DFT results

1. In3Al3PSb5 in Pm: PET-OMAD-S (machine-learned potential) heat of formation -0.1 eV per atom
2. KAgPbN2 in P-4m2: PBEsol (remark: doubtful: it includes the strain energy of another functional's geometry) heat of formation 0.8 eV per atom
3. SiC in C2: rSCAN (remark: doubtful: it includes the strain energy of another functional's geometry) heat of formation 0.5 eV per atom [experiment: SiC (phase not stated): formation enthalpy -65.3 kJ/mol, or -0.338 eV/atom (298 K)]
4. ZrO2 in I4/m: PBE (remark: doubtful: it includes the strain energy of another functional's geometry) heat of formation -3.3 eV per atom [experiment: ZrO2 (baddeleyite, P21/c): formation enthalpy -1100.6 kJ/mol]
5. GaAlSb2 in Cm: r²SCAN+D3(BJ) heat of formation -0.2 eV per atom
6. RuPtGeSi in P21: r²SCAN heat of formation -0.4 eV per atom
7. PtNi7Ge7Si in Cm: SevenNet-0 (machine-learned potential) heat of formation -0.4 eV per atom
8. GeZrSi2O8 in I-4: PBEsol (remark: doubtful: it includes the strain energy of another functional's geometry) heat of formation -2.5 eV per atom
9. Y2PdO4 in I4/mmm: MACE-MPA-0 (machine-learned potential) heat of formation -2.7 eV per atom
10. Cd3SnSe3Te in P3m1: PBEsol+D3(BJ) heat of formation -0.3 eV per atom
11. TaNbW2 in Pmmm: WC heat of formation -0.1 eV per atom
12. BePr3PTe4 in P-43m: PBEsol heat of formation -0.8 eV per atom
13. Sn5Si3 in P3m1: r²SCAN heat of formation 0.2 eV per atom
14. CuIO3 in P63: MACE-MPA-0 (machine-learned potential) (remark: doubtful: it relaxed to a cell whose proportions differ from the given one's by over 8%) heat of formation -0.5 eV per atom
15. Ta5VC6 in P-3m1: PET-MAD-S 1.6 (machine-learned potential) heat of formation -0.7 eV per atom
16. SiHfSe4 in Cmmm: revTPSS (remark: doubtful: it includes the strain energy of another functional's geometry) heat of formation -0.7 eV per atom
17. MoWO6 in P4mm: r²SCAN+rVV10 (remark: doubtful: it includes the strain energy of another functional's geometry) heat of formation -2.2 eV per atom
18. VMo2N3 in P-6m2: PBEsol heat of formation -0.8 eV per atom
19. LiAlNi4Se8 in F-43m: revPBE heat of formation -0.3 eV per atom
20. ZrHf2C3 in P-3m1: SevenNet-0 (machine-learned potential) heat of formation -1.0 eV per atom
21. cubic Na3SbSe4 in I-43m: r²SCAN heat of formation -0.9 eV per atom
22. Co3B in P-3m1: PET-OMat-S (machine-learned potential) heat of formation 0.0 eV per atom
23. WMoSe4 in P-6m2: optB88-vdW heat of formation -0.6 eV per atom
24. Ti2HfCN2 in P3m1: SevenNet-l3i5 (machine-learned potential) heat of formation -1.5 eV per atom
25. B20 CoSi in P213: MACE-MPA-0 (machine-learned potential) heat of formation -0.6 eV per atom [experiment: formation enthalpy -24 kcal/mol (FeSi type)]
26. PtNi2GeSi2 in Pmm2: PBEsol heat of formation -0.4 eV per atom
27. ZrHfSiN in R3m: optB88-vdW (remark: doubtful: it includes the strain energy of another functional's geometry) heat of formation -1.1 eV per atom
28. AuTlAsCl in P3m1: rev-vdW-DF2 heat of formation -0.1 eV per atom
29. Pb2ZrSnO6 in Amm2: MACE-MPA-0+D3(BJ) (machine-learned potential) heat of formation -2.1 eV per atom
30. Co4GeSi3 in P21: r²SCAN heat of formation -0.4 eV per atom
31. Mg4Zn3O7 in Cm: LDA (remark: doubtful: it includes the strain energy of another functional's geometry) heat of formation -2.7 eV per atom
32. Tb2Pt3Ni4In16 in Cmmm: PBE heat of formation -0.3 eV per atom